DFT results

crystal & symmetry & case & method & result \\
\hline
TiAlB$_{4}$ & P6/mmm, hexagonal & (11$\bar{2}$0) plane strained biaxially by +3%, remaining dimensions unchanged & PBEsol & DOS near E$_{F}$ (about ±0.4 eV) 0.215 states/eV per atom; elastic strain energy 25.29 meV per atom; average in-plane normal stress (+ tensile, − compressive) 15.08 GPa \\
Ti$_{3}$GaN$_{2}$ & P6$_{3}$/mmc, hexagonal & pressure: 10 GPa & BLYP & DOS near E$_{F}$ (about ±0.4 eV) 0.482 states/eV per atom \\